Computed values

ScZr4Se8 [R-3m] by DFT-r2SCAN => absorption cross section per particle volume (C_abs/V) for a small sphere immersed in water, 400 to 700 nm 16 μm²/μm³, absorption cross section per particle volume (C_abs/V) for a small sphere immersed in water, 700 to 1350 nm 11 μm²/μm³
Sc5AuGa4 [P4/mmm] by DFT-r2SCAN => absorption cross section per particle volume (C_abs/V) for a small sphere immersed in water, 400 to 700 nm 15 μm²/μm³, absorption cross section per particle volume (C_abs/V) for a small sphere immersed in water, 700 to 1350 nm 4.1 μm²/μm³
Sc6SnP2Se3 [C2/m] by DFT-r2SCAN => absorption cross section per particle volume (C_abs/V) for a small sphere immersed in water, 400 to 700 nm 17 μm²/μm³, absorption cross section per particle volume (C_abs/V) for a small sphere immersed in water, 700 to 1350 nm 9.3 μm²/μm³
V3C2 [R-3c] by DFT-r2SCAN => absorption cross section per particle volume (C_abs/V) for a small sphere immersed in water, 400 to 700 nm 15 μm²/μm³, absorption cross section per particle volume (C_abs/V) for a small sphere immersed in water, 700 to 1350 nm 4.1 μm²/μm³
Sc2IrZn [Fm-3m] by DFT-r2SCAN => absorption cross section per particle volume (C_abs/V) for a small sphere immersed in water, 400 to 700 nm 17 μm²/μm³, absorption cross section per particle volume (C_abs/V) for a small sphere immersed in water, 700 to 1350 nm 8.9 μm²/μm³
Sr2Pt4In3 [Cmce] by DFT-r2SCAN => absorption cross section per particle volume (C_abs/V) for a small sphere immersed in water, 400 to 700 nm 23 μm²/μm³, absorption cross section per particle volume (C_abs/V) for a small sphere immersed in water, 700 to 1350 nm 4.9 μm²/μm³
YNi4Ga [P-6m2] by DFT-r2SCAN => absorption cross section per particle volume (C_abs/V) for a small sphere immersed in water, 400 to 700 nm 20 μm²/μm³, absorption cross section per particle volume (C_abs/V) for a small sphere immersed in water, 700 to 1350 nm 4.2 μm²/μm³
Nb5Rh4Pt [P4/mmm] by DFT-r2SCAN => absorption cross section per particle volume (C_abs/V) for a small sphere immersed in water, 400 to 700 nm 10 μm²/μm³, absorption cross section per particle volume (C_abs/V) for a small sphere immersed in water, 700 to 1350 nm 4.6 μm²/μm³
Mg3Ag4Ga2 [C2/m] by DFT-r2SCAN => absorption cross section per particle volume (C_abs/V) for a small sphere immersed in water, 400 to 700 nm 10 μm²/μm³, absorption cross section per particle volume (C_abs/V) for a small sphere immersed in water, 700 to 1350 nm 3.7 μm²/μm³
Ni6RhIr [P-6m2] by DFT-r2SCAN => absorption cross section per particle volume (C_abs/V) for a small sphere immersed in water, 400 to 700 nm 11 μm²/μm³, absorption cross section per particle volume (C_abs/V) for a small sphere immersed in water, 700 to 1350 nm 3.0 μm²/μm³
Ca3Pd2As4 [C2/m] by DFT-r2SCAN => absorption cross section per particle volume (C_abs/V) for a small sphere immersed in water, 400 to 700 nm 12 μm²/μm³, absorption cross section per particle volume (C_abs/V) for a small sphere immersed in water, 700 to 1350 nm 6.4 μm²/μm³
Co2Ni9Zn [P4/mmm] by DFT-r2SCAN => absorption cross section per particle volume (C_abs/V) for a small sphere immersed in water, 400 to 700 nm 13 μm²/μm³, absorption cross section per particle volume (C_abs/V) for a small sphere immersed in water, 700 to 1350 nm 3.3 μm²/μm³
YMg2Ag4Zn [R-3m] by DFT-r2SCAN => absorption cross section per particle volume (C_abs/V) for a small sphere immersed in water, 400 to 700 nm 21 μm²/μm³, absorption cross section per particle volume (C_abs/V) for a small sphere immersed in water, 700 to 1350 nm 3.1 μm²/μm³
BaCaPdSi3 [Fmmm] by DFT-r2SCAN => absorption cross section per particle volume (C_abs/V) for a small sphere immersed in water, 400 to 700 nm 15 μm²/μm³, absorption cross section per particle volume (C_abs/V) for a small sphere immersed in water, 700 to 1350 nm 8.1 μm²/μm³
LaPS [Pnma] by DFT-r2SCAN => absorption cross section per particle volume (C_abs/V) for a small sphere immersed in water, 400 to 700 nm 6.6 μm²/μm³, absorption cross section per particle volume (C_abs/V) for a small sphere immersed in water, 700 to 1350 nm 3.2 μm²/μm³
SrRh2Zn9 [I4_1/amd] by DFT-r2SCAN => absorption cross section per particle volume (C_abs/V) for a small sphere immersed in water, 400 to 700 nm 18 μm²/μm³, absorption cross section per particle volume (C_abs/V) for a small sphere immersed in water, 700 to 1350 nm 4.2 μm²/μm³